Computed values

According to r²SCAN + SOC, orthorhombic BaLaAuTeSe2 (Cmcm, no. 63) has an undoped electrical conductivity over relaxation time at 900 K of 0.0016 ×10¹⁸ per Ω m s. According to r²SCAN + SOC, holes in orthorhombic ordered GeTe0.5Se0.5 (Pmc2_1, no. 26) (remark: The undoped crystal's own electrons and holes change the coefficient by 10 μV/K or more up to 10¹⁹ per cm³ at 600 K and up to 10²⁰ at 900 K, and the second set's often at heavier doping and lower temperature too. Those values hang on the gap, and on giving electrons and holes the same relaxation time. r2SCAN usually makes a gap too narrow. HSE06 gives these bands a gap of 0.36 eV) has a Seebeck coefficient S at T = 900 K and doping concentration 1e+18 cm⁻³ of 65 μV/K, a Seebeck coefficient S at T = 900 K and doping concentration 1e+19 cm⁻³ of 129 μV/K, a Seebeck coefficient S at T = 900 K and doping concentration 1e+20 cm⁻³ of 258 μV/K and a Seebeck coefficient S at T = 900 K and doping concentration 1e+21 cm⁻³ of 117 μV/K. At the r²SCAN+U level, monoclinic CoP2O6 (C2/c, no. 15) shows a NN P–O separation of 1.47 Å and a NN Co–O separation of 2.02 Å. At the r²SCAN+rVV10 level, monoclinic Cd2Sn2AsP3 (C2, no. 5) (calculated at 300 K) shows a lattice thermal conductivity κ_L in the a direction of 12 W/m-K, a b-direction phonon thermal conductivity k_ph of 11 W/m-K and a c-axis lattice thermal conductivity of 12 W/m-K. According to r2SCAN, monoclinic BaAl4O7 (C2/c, no. 15) has a per cent change in a-axis length for a unit-cell volume change of 1 per cent of 0.39, a percentage b-axis strain at 1% volumetric strain of 0.31 and a percent change in lattice parameter c per 1% change in volume of 0.32. According to r2SCAN, monoclinic ordered Mg0.75Zn0.25O (Cm, no. 8) (calculated at 600 K) has a cubic anharmonic force as a percentage of the harmonic force at classical thermal displacements of 26, a % of heat-carrying phonon scattering from 4ph processes of 11 and an off-diagonal contribution to lattice thermal conductivity in percent of 3. According to r2SCAN, tetragonal LaCoSi3 (I4mm, no. 107) has a square root of the per-axis mean-square displacement (MSD) of La at 298 K of 0.069 Å, a square root of the per-axis mean-square displacement (MSD) of Co at 298 K of 0.064 Å and a square root of the per-axis mean-square displacement (MSD) of Si at 298 K of 0.080 Å. According to r2SCAN, the O 1s core level of paratellurite (TeO2) (reference: IrO2, in space group 136) has a BE relative to the VBM of 528.67 eV, a core-level binding energy shift of -1.33 eV, an initial-state BE shift of -2.58 eV and a screening contribution to the core-level shift of 1.25 eV. According to HSE06 + SOC, holes in cation-ordered orthorhombic ZnTiN2 has a Seebeck coefficient S at T = 900 K and doping concentration 1e+18 cm⁻³ of 814 μV/K, a Seebeck coefficient S at T = 900 K and doping concentration 1e+19 cm⁻³ of 616 μV/K, a Seebeck coefficient S at T = 900 K and doping concentration 1e+20 cm⁻³ of 418 μV/K and a Seebeck coefficient S at T = 900 K and doping concentration 1e+21 cm⁻³ of 224 μV/K. At the r²SCAN + SOC level, holes in K2Ba3Cu2Sb2S10 (C2/m) (remark: The undoped crystal's own electrons and holes change the coefficient by 10 μV/K or more up to 10¹⁸ per cm³ at 900 K, and the second set's often at heavier doping and lower temperature too. Those values hang on the gap, and on giving electrons and holes the same relaxation time. r2SCAN usually makes a gap too narrow. HSE06 gives these bands a gap of 2.23 eV) shows a Seebeck coefficient S at T = 600 K and doping concentration 1e+18 cm⁻³ of 706 μV/K, a Seebeck coefficient S at T = 600 K and doping concentration 1e+19 cm⁻³ of 508 μV/K, a Seebeck coefficient S at T = 600 K and doping concentration 1e+20 cm⁻³ of 309 μV/K and a Seebeck coefficient S at T = 600 K and doping concentration 1e+21 cm⁻³ of 109 μV/K. According to r2SCAN, Ni2Zn3Si (Fd-3m) has a T_c assuming an effective Coulomb repulsion μ* of 0.10 of 0.00 K and a T_c assuming an effective Coulomb repulsion μ* of 0.16 of 0.00 K. According to r2SCAN, BaNbSbO6 (P-31c) (at 600 K) has a cubic anharmonic force as a percentage of the harmonic force at classical thermal displacements of 20, a % of heat-carrying phonon scattering from 4ph processes of 13 and an off-diagonal contribution to lattice thermal conductivity in percent of 21.